DFT results

K2LiP (R3m)
functional: DFT (PBEsol)
bulk modulus K: 8 GPa

scandium indium yttrium nitride Sc2InYN4 (C2/m, #12)
functional: PET-OMAD-S+D3(BJ) (machine-learned potential)
bulk modulus K: 191 GPa

AlCdSbSe (R3m, #160)
functional: DFT (PBEsol)
bulk modulus K: 52 GPa

ordered Hf0.5Ti0.5Si2C3 (Cm, #8)
functional: PET-MAD-S 1.6 (machine-learned potential)
bulk modulus K: 194 GPa